Computed values

HSE06 ΔSCF on r2SCAN geometries gives a fluorine-for-oxygen substitution neighboring a germanium-site vacancy in rutile germania in P4<sub>2</sub>/mnm (charge -3, atom: O with 2 Ge at 1.75 to 1.76 Å, 2.0 Å from the defect) (remark: such values missed their lab check) a binding-energy shift of the O 1s photoemission peak from its position in the defect-free material of -2.69 eV.